Calculated properties

aq. reaction producing SiH(OH)(GeH3)2 + GeH4 from H2O + SiH(GeH3)3, non-ionized species at 1 mol·L⁻¹ in pure water, solvent not modeled explicitly
functional: ωB97M-V/SMD//B3LYP-D4
remark: checked against only a few measurements
Gibbs energy of reaction at 25 °C: -49.6 kJ/mol
electronic energy of reaction: -30.7 kJ/mol

LaOs4Sb12 (space group Im-3), r2SCAN structure
functional: PBEsol + Boltzmann transport with a constant mean free path
remark: not checked against measurements
transverse orbital magnetoresistance Δρ/ρ (averaged over three axes, with field times mean free path at 100 T nm): 2.6 %
transverse orbital magnetoresistance Δρ/ρ (averaged over three axes, with field times mean free path at 1000 T nm): 58 %
longitudinal orbital magnetoresistance Δρ/ρ (averaged over three axes, with field times mean free path at 100 T nm): 1.5 %
longitudinal orbital magnetoresistance Δρ/ρ (averaged over three axes, with field times mean free path at 1000 T nm): 26 %

planar-constrained hexagonal h-AlN with 16.7% of the cations replaced by Gd, zero pressure, one Al40Gd8N48 SQS
functional: HSE06 on r2SCAN+rVV10 geometries
remark: this method missed its lab check; 4f levels left out
calculated band gap (counting any defect levels): 3.3 eV

gaseous WCl5(NCMe), name: (acetonitrile)pentachlorotungsten
functional: ωB97M-V//ωB97X-D3(BJ)
remark: not checked against measurements; far from the other functionals
vertical ionization energy: 8.23 eV
adiabatic ionization energy: 8.03 eV